Computed values

r2SCAN with semicore states run on a-In-Ga-O (cation ratio In:Ga = 1:5), Ga atom (bonded to 4 O at 1.81 to 1.87 Å), quenched structure 8, no defects (remark: such values missed their lab check; a learned potential made the glass) finished: quadrupole coupling C_Q of ⁷¹Ga = 17.3 MHz
HSE06 on r2SCAN geometries run on amorphous Ga-Zn oxide (Ga:Zn = 5:1), Ga atom (bonded to 4 O; 3.99 Å from the defect) at an O vacancy holding one H (charge +1; as H on metal; the missing O was bonded to 3 Ga; nearest metals Ga at 1.6 Å, Ga at 1.9 Å, Ga at 3.0 Å, Ga at 3.2 Å and Ga at 3.6 Å) (remark: such values missed their lab check; a learned potential made the glass; includes a lasting rearrangement of the glass) finished: quadrupole coupling C_Q of ⁷¹Ga = 18.8 MHz
LAK on r2SCAN geometries run on amorphous Ga-Zn oxide (Ga:Zn = 1:5), Ga atom (bonded to 4 O at 1.82 to 1.88 Å) (the lower in coupling of 2 such), defect-free, quenched sample 7 (remark: such values missed their lab check; a learned potential made the glass) finished: quadrupole coupling C_Q of ⁷¹Ga = 9.4 MHz
r2SCAN meta-GGA run on amorphous Ga-Zn oxide (Ga:Zn = 2:1), Ga atom (bonded to 4 O; 3.90 Å from the defect) at an O vacancy (charge 0; the missing O was bonded to 2 Ga and 1 Zn; nearest metals Ga at 1.4 Å, Zn at 1.7 Å, Ga at 1.8 Å, Zn at 3.3 Å and Ga at 3.5 Å) (remark: such values missed their lab check; a learned potential made the glass) finished: quadrupole coupling C_Q of ⁷¹Ga = -17.2 MHz, field-gradient asymmetry η = 0.46
HSE06 on r2SCAN geometries run on amorphous In-Ga-Zn-O (In:Ga:Zn = 3:2:1), Ga atom (neighbours O at 1.83, 1.89, 1.95 and 2.08 Å; H at 1.79 Å; nearest metal In at 3.06 Å; 1.79 Å from the defect) at an O vacancy holding one H (charge +1; as H on metal; the missing O was bonded to 1 In, 1 Ga and 1 Zn; nearest metals Ga at 1.8 Å, In at 2.1 Å, Zn at 2.3 Å, Ga at 3.1 Å and In at 3.7 Å) (remark: such values missed their lab check; a learned potential made the glass) finished: quadrupole coupling C_Q of ⁷¹Ga = -9.7 MHz, field-gradient asymmetry η = 0.87
LAK on r2SCAN geometries run on amorphous In-Ga-Zn-O (In:Ga:Zn = 1:3:2), Ga atom (neighbours O at 1.78, 1.83, 1.84 and 1.96 Å; nearest metal Ga at 2.79 Å; 3.25 Å from the defect) at an O vacancy (charge +2; the missing O was bonded to 3 Ga; nearest metals Ga at 1.9 Å, Ga at 2.1 Å, Ga at 2.4 Å, Ga at 3.3 Å and Ga at 3.3 Å) (remark: such values missed their lab check; a learned potential made the glass; includes a lasting rearrangement of the glass) finished: quadrupole coupling C_Q of ⁷¹Ga = 31.1 MHz, field-gradient asymmetry η = 0.53
LAK on r2SCAN geometries run on amorphous In-Ga-Zn oxide (In:Ga:Zn = 1:4:1), Ga atom (bonded to 4 O; 3.95 Å from the defect) at an O vacancy (charge +2; the missing O was bonded to 2 Ga and 1 Zn; nearest metals Ga at 2.3 Å, Zn at 2.4 Å, Ga at 2.6 Å, Ga at 3.5 Å and Ga at 3.6 Å) (remark: such values missed their lab check; a learned potential made the glass) finished: quadrupole coupling C_Q of ⁷¹Ga = -21.1 MHz
HSE06 on r2SCAN geometries run on a-In-Ga-O (cation ratio In:Ga = 1:1), Ga atom (bonded to 4 O; 2.78 Å from the defect) at interstitial H (charge +1; as a hydroxyl; nearest metals In at 2.5 Å, In at 2.6 Å, In at 2.7 Å, Ga at 2.8 Å and Ga at 2.8 Å) (remark: such values missed their lab check; a learned potential made the glass; includes a lasting rearrangement of the glass) finished: quadrupole coupling C_Q of ⁷¹Ga = 18.3 MHz
r2SCAN meta-GGA run on amorphous In-Ga-Zn-O (In:Ga:Zn = 1:1:2), Ga atom (bonded to 4 O; 3.42 Å from the defect) at interstitial H (charge -1; as H on metal; nearest metals Zn at 1.6 Å, In at 1.9 Å, Ga at 2.5 Å, Ga at 3.0 Å and Ga at 3.4 Å) (remark: such values missed their lab check; a learned potential made the glass; usually not the lowest form at this charge; includes a lasting rearrangement of the glass; the sign means little, as η is near 1) finished: quadrupole coupling C_Q of ⁷¹Ga = 10.4 MHz, field-gradient asymmetry η = 0.97
r2SCAN with semicore states run on a-In-Ga-O (cation ratio In:Ga = 1:2), Ga atom (bonded to 5 O at 1.87 to 2.12 Å) (the higher in coupling of 2 such), quenched structure 3, no defects (remark: such values missed their lab check; a learned potential made the glass) finished: quadrupole coupling C_Q of ⁷¹Ga = -13.6 MHz
HSE06 on r2SCAN geometries run on Ga2O3 with an amorphous structure, Ga atom (bonded to 5 O; 3.58 Å from the defect) at interstitial H (charge -1; as H on metal; nearest metals Ga at 1.5 Å, Ga at 2.6 Å, Ga at 3.4 Å, Ga at 3.4 Å and Ga at 3.5 Å) (remark: such values missed their lab check; a learned potential made the glass; usually not the lowest form at this charge) finished: quadrupole coupling C_Q of ⁷¹Ga = -9.5 MHz
r2SCAN meta-GGA run on a-Ga-Zn-O (cation ratio Ga:Zn = 1:2), Ga atom (bonded to 4 O; 2.53 Å from the defect) at an O vacancy holding two H (charge +2; as one H on metal and a hydroxyl; the missing O was bonded to 1 Ga and 3 Zn; nearest metals Zn at 1.7 Å, Zn at 2.0 Å, Zn at 2.9 Å, Ga at 3.0 Å and Zn at 3.1 Å) (remark: such values missed their lab check; a learned potential made the glass; includes a lasting rearrangement of the glass) finished: quadrupole coupling C_Q of ⁷¹Ga = 19.3 MHz, field-gradient asymmetry η = 0.69